With hybrid DFT (HSE06), we obtain for interstitial Cu in PbZrO3 in Pbam (remark: this charge state isn't settled) a Cu–O nearest-neighbour bond length for charge -3 of 2.07 Å and a Cu–O nearest-neighbour bond length for charge -5 of 2.10 Å.